r2SCAN gives neutral V_{Sb} in YZnSbO (No. 129) (supercell size: 32 atoms) a mean outward shift of the defect site's first shell of neighbours of -0.382 Å and a largest shift of a host atom of 0.386 Å.

r2SCAN predicts that Mg4GaSn (No. 123) has a formation energy of -0.17 eV/atom.

SG4 predicts that Ge_{Al} (site 1 of 2) in Sc4Al3N7 (No. 12) (site fraction 1/9) has a calculated widest gap near the Fermi level of 0.589 eV and a calculated gap between filled and empty levels of 0.000 eV.

HISS gives Nb_{In} (site 1 of 2) in InVO4-I (12.5% Nb-doped) a calculated widest gap near the Fermi level of 3.667 eV, a calculated gap between filled and empty levels of 3.667 eV, a net spin moment of the cell of 2 μB and a largest spin moment on one atom of 0.746 μB.

LDA predicts that a neutral Ag vacancy (14-fold site) in CaMg2LaAg4 (R-3m) (32-atom cell, from the pure elements) (remark: doubtful: it includes the strain energy of another functional's geometry) has a formation energy of 0.70 eV.

r2SCAN predicts that LiAg3Cu2P2S8 (C2) has a formation energy of -0.45 eV/atom.

PBEsol predicts that La_{Ba} in Ba4Fe3PbO12 (No. 229) (site fraction 1/8) (remark: doubtful) has a spin polarisation near the Fermi level of -50.65 %.

HISS predicts that ZrSn3Se8 (P2/m) (remark: doubtful) has a density of states within about 0.4 eV of the Fermi level of 0.016 states/eV per atom.

optB88-vdW predicts that a (10-10) film of Zr3RhCo2Ga3 (about 12 Å thick (on the ordered crystal's own axes)) has a density of states within about 0.2 eV of the Fermi level of 0.713 states/eV per atom.

PBE0 predicts that Cs3Rb2CuSb2 (R-3m) has a calculated band gap of 2.15 eV.

r2SCAN predicts that HfWSi(100) surface (No. 62) (6.9-Å-thick slab) has a density of states within about 0.2 eV of the Fermi level of 0.727 states/eV per atom.

r2SCAN gives Pd substituting for Co in hexagonal MnCoGe (P63/mmc) (1 in 12) a substitution energy of -0.37 eV.

AM05 predicts that neutral Ti_{Ta} in TiTaCo2 (No. 123) (supercell size: 32 atoms) has a density of states within about 0.4 eV of the Fermi level of 0.867 states/eV per atom.

HSE06 predicts that Sr4GaBi (No. 15) has a density of states within about 0.4 eV of the Fermi level of 0.509 states/eV per atom.

SOGGA gives neutral V_{Pd} (next to 2 Co, 6 Ni and 4 Pd) in Co2Pd3Ni3 (No. 8) (supercell size: 24 atoms) a density of states within about 0.4 eV of the Fermi level of 1.313 states/eV per atom, a spin polarisation near the Fermi level of -65.41 %, a net spin moment of the cell of 19.73 μB and a largest spin moment on one atom of 1.904 μB.

PBEsol gives AuCuGa2O4(11-20) surface (No. 187) (4.5-Å-thick slab) a surface energy of 1.14 J/m2.

mTASK gives ScNi2P2(100) surface (No. 139) (7.4-Å-thick slab) a density of states within about 0.2 eV of the Fermi level of 0.404 states/eV per atom.

HSE12 gives CoAg(11-20) surface (No. 156) (5.4-Å-thick slab) (remark: doubtful: the cells may be in different spin or electronic states, so their differences needn't come from the stated change) a work function of 4.04 eV.

LDA gives the (100) surface of Au3Ag2In2 (C2/m) (9.2 Å film) (remark: doubtful: it includes the strain energy of another functional's geometry) a surface energy of 1.44 J/m2.

r2SCAN gives ScWN3(010) surface (No. 11) (3.5-Å-thick slab) a surface energy of 1.29 J/m2.

HSE06 gives CoTeO3 (Pnma) (remark: not the ground state) a lattice constant a of 6.017 Å, a lattice constant b of 7.524 Å, a lattice constant c of 5.352 Å, a density of 6.430 g/cm³, a mean distance to the nearest neighbour of 1.942 Å and a shortest distance between two atoms of 1.896 Å.

HSE06 gives Al2CO (I-42d) a volume of 11.1 Å³/atom.

r²SCAN+D4 gives neutral V_{Ga} (site 3 of 3) in Ga2AlN3 (No. 115) (48-atom supercell, elemental reference states) (remark: doubtful: it includes the strain energy of another functional's geometry) a formation energy of 7.53 eV.

r2SCAN predicts that Y5AsSb4 (No. 139) has a formation energy of -1.48 eV/atom.

HSE06 gives the (001) surface of Tl2HgSiTe4 (I-42m) (17.5 Å film) a work function of 5.27 eV.

r2SCAN predicts that Cd_{Al} (next to 3 Sb and 1 Se) in Al5Sb3Se3 (No. 25) (site fraction 1/20) has a lattice constant a of 4.112 Å, a lattice constant b of 12.50 Å, a lattice constant c of 6.104 Å, a mean distance from the doped site to its 4 nearest neighbours of 2.734 Å and a change in volume per atom of 0.366 %.

MVS predicts that Mo_{V} (6-fold site) in NbV2 (No. 194) (12.5% Mo-doped) has a density of states within about 0.4 eV of the Fermi level of 0.739 states/eV per atom.

r2SCAN gives In3Au2Sb2P3 (No. 8) a density of states within about 0.4 eV of the Fermi level of 0.451 states/eV per atom.

HSE06 predicts that Pb3Sn3S2Se4 (P-3m1) has a calculated widest gap near the Fermi level of 0.207 eV and a calculated gap between filled and empty levels of 0.207 eV.

LDA gives V2Sn(101) surface (No. 139) (15.2-Å-thick slab) a calculated band gap of 0.00 eV.

HSE12s predicts that La5As4Bi(110) surface (No. 139) (12.4-Å-thick slab) (remark: doubtful: it includes the strain energy of another functional's geometry) has a surface energy of 0.54 J/m2.

HSE06 predicts that Mo3W3Si2 (No. 155) has a volume of 14.5 Å³/atom.